crystal & system & method & remark & internuclear distance r between the attacked hafnium and the leaving nitrogen [angstrom] & Hf–Cl distance (attacked atom to the molecule's Cl) [angstrom] & d(Cl_molecule–H_transferred) [angstrom] & distance d(N–H) between the leaving and transferred atoms [angstrom] \\
\hline
glassy Hf2Si2O5N2 & reaction Hf-N + HCl → Hf-Cl + H-N of one molecule with one Hf-N bond, at one 2.55 Å bond picked as typical, with the attacked Hf bonded to 3 N and 3 O, and the leaving N to 2 Si and 2 Hf at angles of 94°, 97° and 132° to the bond, in the product & r²SCAN+rVV10 & a learned potential made the glass; other bonds change too; the molecule falls apart with no barrier; the attacked bond doesn't fully break & 3.00 & 2.69 & 2.71 & 1.03 \\